{"formula": "[VF4(OH)(H2O)]⁻ in aqueous solution", "case": "octahedral coordination, spin doublet", "xc": "B3LYP-D4/C-PCM with no outer waters", "shortest V–F bond distance [Å]": 1.810, "length of the longest vanadium–fluorine bond [Å]": 1.872, "bond distance between vanadium and the hydroxyl oxygen [Å]": 1.816, "d(V–OH2) [Å]": 2.252}